{"formula": "interstitial H in amorphous Ga-Zn oxide (Ga:Zn = 1:1)", "case": "32 sampled sites that can trap electrons, Fermi level at the conduction band minimum", "xc": "HISS", "remark": "a learned potential made the glass", "fraction of sites where charge state -1 has the lowest formation energy [%]": 72, "fraction of sites where charge state +1 has the lowest formation energy [%]": 28}